formula, space group, system, method, remark, result, experimental value
Al3PAs2, "Imm2, #44", -, GFN1-xTB (tight binding), -, elastic Debye temperature 367.0 K, -
Zr2GeSiO8, "I-4, #82", -, PBEsol, doubtful, hole mass (harmonic mean over directions) 1.486 m_e, -
β′-CdAg, -, -, r2SCAN, -, bulk modulus 89 GPa, -
Li13Sn5, P-3m1, +1.6% uniaxial strain along [1-100], r2SCAN, -, lattice constant a 4.737 Å; lattice constant c 17.05 Å; density 3.465 g/cm³; mean distance to the nearest neighbour 2.801 Å; shortest distance from Li to its first shell of neighbours 2.765 Å; longest distance from Li to its first shell of neighbours 3.443 Å, "unstrained Li13Sn5 (P-3m1): density = 3.46 g/cm³; unstrained Li13Sn5 (trigonal, P-3m1): a = 4.7, c = 17.12 Å"
NaLaVO4, "I4mm, #107", FM state, rSCAN, -, largest spin moment on one atom 0.972 μB, -
Ru5Co, "P-6m2, #187", -, LDA, -, magnetic moment 0.15 μB per atom, -
AuAg3, "Cmmm, #65", -, r2SCAN, doubtful: it includes the strain energy of another functional's geometry, formation energy -0.05 eV per atom, -
AgLi3Se2, "R-3m, #166", -, PET-MAD-S 1.6 (machine-learned potential), -, lowest optical phonon at the zone centre (negative if imaginary) -66.54 cm⁻¹, -